[B3LYP-D4/C-PCM] the first intermediate in the aqueous cleavage of the Ga-As bond of Ga(OH)2(H2O)-AsH2 (a cluster model of GaAs) by acetic acid, 3 further explicit waters, etchant at 1 mol/L, a path on which the metal first binds the new group; at this point: with the bond whole and a new group other than water on the metal: Ga-As bond distance (bond to the leaving group) = 2.418 Å
[B3LYP-D4/C-PCM] reaction intermediate for oxidation of the Ga-As bond in Ga(OH)2(H2O)-AsH2 (GaAs cluster) by aqueous H2O2, 3 further explicit waters, etchant at 1 mol/L, multistep oxidation; at this point: with the bond whole and a new group other than water on the metal: Ga-As bond distance (bond to the leaving group) = 2.421 Å